DFT results

Within DFT-LDA, a neutral vacant I site (2-fold site) in Zn3PBrI2 (Pm) (supercell of 28 atoms) is found to have a net spin magnetic moment per cell of 0.926 Bohr magnetons and a max. atomic spin moment ms of 0.254 Bohr magnetons.
Within DFT-LDA, a (11-20)-oriented ordered InP0.6As0.4 surface (R-3m) (t_film = 3.9 Å) (remark: doubtful: it includes the strain energy of another functional's geometry) is found to have an E_surf of 0.65 J m⁻².
The (001) surface of LaIrIn4 (Pmma) (14.9 Å film) was studied in HSE06 hybrid DFT (remark: doubtful: it includes the strain energy of another functional's geometry), where its E_surf equals 0.93 J m⁻².
Within r2SCAN meta-GGA, Sc2GeSe (R-3m) is found to have a length of lattice vector a of 3.874 Å and a c-axis lattice parameter of 19.30 Å.
Within r2SCAN+rVV10, a neutral vacant Si site (4-fold site) in Zr3Ni2Si4 (C2/m) (27-atom supercell, elemental reference states) is found to have a defect formation energy of 3.33 eV.
Sc5SbTe4 (I4/m) was studied in HSE06 hybrid DFT, where its N(E) within ~0.4 eV of EF equals 0.545 states/eV per atom.
A slab model of the (11-20) surface of La2PdCuO6 (~8 Å thick) was studied in HSE06 hybrid DFT, where its max. atomic spin moment ms equals 0.692 Bohr magnetons.
Within rVV10, WMo3Se4Te4 (Cm) is found to have a formation energy per atom of -0.32 eV/atom.
A slab model of the (100) surface of TaV5C4 (roughly 12 angstroms thick, using the ordered phase's crystallographic axes, outermost vanadium atoms replaced by tungsten) was studied in r2SCAN meta-GGA, where its work function equals 4.36 eV.
Within optB86b-vdW, V3Cr2 (I4/mmm) (remark: doubtful: it includes the strain energy of another functional's geometry) is found to have a formation energy per atom of -0.07 eV/atom.
a (11-20)-oriented LuTeH surface (P-6m2) (t_film = 9.6 Å) was studied in HISS, where its computed lowest direct bandgap equals 2.386 eV.
Within DFT (PBEsol), a neutral O interstitial in PdS (P-3m1) (biaxially strained by +2% in the (0001) plane, cell of 36 atoms) is found to have a largest displacement magnitude among host-lattice atoms of 0.728 Å.
Within HSE06@PBE, a neutral Ga-on-Al antisite (site 1 of 4) in Ga2Al4P3As3 (Pm) (24-atom cell) is found to have a computed width of the largest electronic gap close to EF of 1.981 eV and a computed E_LUMO − E_HOMO of 1.981 eV.
Within r2SCAN meta-GGA, Lu replacing Y (next to 2 Sb, 1 Sn and 3 Te) in Y8SnSb3Te4 (R-3m) (x_Lu = 6.25%) is found to have a length of lattice vector a of 8.755 Å, a c-axis lattice parameter of 21.49 Å, a mean dopant–neighbour distance over the 6 closest atoms of 3.063 Å and a relative change in volume per atom of -0.379 %.
Within SevenNet-l3i5 (machine-learned potential), a neutral Pb-on-Sn antisite (site 1 of 2) in PbSn3Se4 (Cmmm) (32-atom cell, from the pure elements) is found to have a defect formation energy of -0.26 eV.
Ge substituting for Al in AgAl (Fd-3m) (1 in 16) was studied in rMS-RPBEl (remark: doubtful: it includes the strain energy of another functional's geometry), where its substitution energy equals 0.33 eV.
Within optB88-vdW, Si replacing C in Nb2CSSe (P3m1) (site fraction 1/7) is found to have a N(E) within ~0.4 eV of EF of 0.302 states/eV per atom.
Within r2SCAN meta-GGA, a neutral Mg-on-Bi antisite in Mg6AuBi2 (P-62m) (27-atom cell) is found to have a N(E) within ~0.4 eV of EF of 0.260 states/eV per atom.
C substituting for N (next to 3 Hf and 3 Mo) in HfZrMoN3 (P63mc) (1 in 24) was studied in r2SCAN meta-GGA, where its N(E) within ~0.4 eV of EF equals 0.441 states/eV per atom.
GaAl2AsSb2 (Cm) was studied in N12, where its mean atomic volume equals 26.4 Å³ per atom.
The (10-10) surface of Hf2Ni4ZnIn (P-3m1) (7.2 Å film) was studied in DFT (PBEsol), where its work function equals 4.07 eV.
Within r2SCAN meta-GGA, Zr substituting for Y in Ba2CaYTe4 (P2/m) (1 in 4) is found to have a length of lattice vector a of 8.046 Å, a unit-cell parameter b of 4.621 Å, a c-axis lattice parameter of 8.199 Å, a mean dopant–neighbour distance over the 6 closest atoms of 3.078 Å and a relative change in volume per atom of -1.067 %.
Within PET-OMat-S (machine-learned potential), a neutral vacant S site (site 3 of 3) in WSn3S5Se3 (Cm) (24-atom supercell, elemental reference states) is found to have a defect formation energy of -0.10 eV.
Within r2SCAN meta-GGA, Ba replacing K in KPbF2Br (C2/c) (site fraction 1/6) is found to have a substitution energy of -0.27 eV.